Simulation summary

compound	space group	case	method	remark	result
Mn<sub>3</sub>Mo	Immm	under biaxial strain of -2.4% in the (001) plane	DFT-r2SCAN	doubtful	V/N 13.9 Å3/atom
In5AlSb6	P3m1	-	PET-MAD-S 1.6 (machine-learned potential)	-	enthalpy of formation -0.22 eV per atom
Ti<sub>3</sub>Ta<sub>3</sub>Si<sub>4</sub>	Amm2	-	GAM	doubtful: it includes the strain energy of another functional's geometry	enthalpy of formation -1.04 eV per atom
SrCaSb	I4/mmm	P = 8 GPa	MACE-MPA-0+D3(BJ) (machine-learned potential)	-	V/N 27.9 Å3/atom
Ga<sub>3</sub>B<sub>2</sub>As<sub>5</sub>	R3m	-	DFT-r2SCAN	-	V/N 19.0 Å3/atom
Ra2AsI	R-3m	-1% uniaxial strain along [11-20]	DFT-r2SCAN	-	static dielectric constant κ 11.8
Ra<sub>2</sub>AuInO<sub>4</sub>	P4/mmm	under biaxial strain of +1.5% in the (110) plane	DFT-PBEsol	-	E<sub>strain</sub> 4.581 meV per atom; ⟨σ<sub>∥</sub>⟩ (tension positive) 2.536 GPa
MoVS<sub>4</sub>	P-6m2	-	rVV10	-	softest optical mode frequency at q = 0 (negative if unstable) 29.65 cm^-1
InZn	I4<sub>1</sub>/amd	-	AM05	-	average DOS within approximately ±0.2 eV of the Fermi level 0.348 states/eV per atom; mean Fermi speed 15.46 10⁵ m/s
Pt<sub>2</sub>Ge	P6<sub>3</sub>/mmc	-	DFT-r2SCAN	-	average DOS within approximately ±0.2 eV of the Fermi level 0.437 states/eV per atom
Zr<sub>5</sub>Zn	P-62m	applied [1-100]–[11-20] shear of +2.25%	DFT-r2SCAN	-	softest optical mode frequency at q = 0 (negative if unstable) 69.65 cm^-1
Ba<sub>2</sub>SrBi<sub>2</sub>	P-3m1	-	DFT-r2SCAN	-	effective mass of electrons 0.14 m_0
In<sub>3</sub>GaP<sub>3</sub>Sb	Pmm2	-	SCAN0	-	calculated smallest valence-to-conduction band gap at the same k-point 1.460 eV
MnIrBr6	#148	-	PET-OMat-S (machine-learned potential)	-	enthalpy of formation -0.53 eV per atom
InTe	R3m	under biaxial strain of -4.5% in the (0001) plane	r2SCAN+D3(BJ)	-	E<sub>strain</sub> 33.95 meV per atom; ⟨σ<sub>∥</sub>⟩ (tension positive) -3.580 GPa
B<sub>2</sub>PSb	R3m	-	optB86b-vdW	-	calculated VBM–CBM gap 0.38 eV